Computed values

Formula & Space group & Functional & Result & experiment \\
\hline
Y2MgRhO6 & R3 & r²SCAN shifted to the HSE06 gap & n$_{⊥c}$ (λ = 589 nm) 2.25; index of refraction along c at a wavelength of 589 nm 1.79 & - \\
Cs$_2$AsH & Cmcm & r²SCAN+rVV10 shifted to the HSE06 gap & refractive index for 589 nm light polarised parallel to the a-axis 2.49; index of refraction along b at a wavelength of 589 nm 2.11; index of refraction along c at a wavelength of 589 nm 2.50 & - \\
C10H9N3 & P-1 & r²SCAN+rVV10 shifted to the HSE06 gap & principal refractive index at 589 nm (axis inclined 35° to c) 1.51; principal refractive index at 589 nm (8° from a) 1.92; index of refraction at 30° to the b-axis for a wavelength of 589 nm 2.29 & - \\
KPuSn$_2$Cl$_8$ & P$\bar{1}$ & r²SCAN+rVV10 shifted to the HSE06 gap & principal refractive index at 589 nm (28° from a) 1.80; index of refraction at 42° to the b-axis for a wavelength of 589 nm 1.84; principal refractive index at 589 nm (axis inclined 40° to c) 1.85 & - \\
CuC$_5$NH$_5$Cl$_3$ & P$\bar{1}$ & r²SCAN+rVV10 shifted to the HSE06 gap & principal refractive index at 589 nm (28° from a) 1.69; index of refraction at 54° to the b-axis for a wavelength of 589 nm 2.10; principal refractive index at 589 nm (axis inclined 19° to c) 2.24 & - \\
KNaSmTaO$_5$ & P4/nmm & r²SCAN shifted to the HSE06 gap & n$_{⊥c}$ (λ = 589 nm) 1.86; index of refraction along c at a wavelength of 589 nm 1.85 & - \\
SrCaFe$_2$O$_5$ & Pna2$_1$ & r²SCAN+U shifted to the HSE06 gap & refractive index for 589 nm light polarised parallel to the a-axis 2.09; index of refraction along b at a wavelength of 589 nm 2.10; index of refraction along c at a wavelength of 589 nm 2.13 & - \\
alpha-MoO$_3$ & - & r²SCAN+rVV10 shifted to the HSE06 gap & refractive index for 589 nm light polarised parallel to the a-axis 2.40; index of refraction along b at a wavelength of 589 nm 2.36; index of refraction along c at a wavelength of 589 nm 2.47 & refractive index 2.3 \\
NaPSe$_4$ & Ama2 & r²SCAN+rVV10 shifted to the HSE06 gap & refractive index for 589 nm light polarised parallel to the a-axis 1.12; index of refraction along b at a wavelength of 589 nm 3.41; index of refraction along c at a wavelength of 589 nm 2.62 & - \\
K3B6O10Cl & R3m & r²SCAN shifted to the HSE06 gap & n$_{⊥c}$ (λ = 589 nm) 1.59; index of refraction along c at a wavelength of 589 nm 1.55 & - \\
RbLaNb$_2$O$_7$ & P4/mmm & r²SCAN shifted to the HSE06 gap & n$_{⊥c}$ (λ = 589 nm) 2.05; index of refraction along c at a wavelength of 589 nm 2.09 & - \\
Mg$_2$OSe & Pmmn & r²SCAN shifted to the HSE06 gap & refractive index for 589 nm light polarised parallel to the a-axis 2.30; index of refraction along b at a wavelength of 589 nm 2.26; index of refraction along c at a wavelength of 589 nm 2.22 & - \\
AgZnGaSe3 & Cm & r²SCAN+rVV10 shifted to the HSE06 gap & index of refraction along b at a wavelength of 589 nm 2.67; principal refractive index at 589 nm (14° from a) 2.90; principal refractive index at 589 nm (axis inclined 12° to c) 2.98 & - \\
C$_6$H$_{10}$CdCl$_4$N$_2$ & P2$_1$/c & r²SCAN+rVV10 shifted to the HSE06 gap & index of refraction along b at a wavelength of 589 nm 1.77; refractive index at 589 nm approximately along c* 1.78; principal refractive index at 589 nm (7° from a) 1.86 & - \\
MgCd2P2 & P-3m1 & r²SCAN shifted to the HSE06 gap & n$_{⊥c}$ (λ = 589 nm) 4.24; index of refraction along c at a wavelength of 589 nm 4.56 & - \\
CsBr$_2$F & P4/mmm & r²SCAN+rVV10 shifted to the HSE06 gap & n$_{⊥c}$ (λ = 589 nm) 1.58; index of refraction along c at a wavelength of 589 nm 2.52 & - \\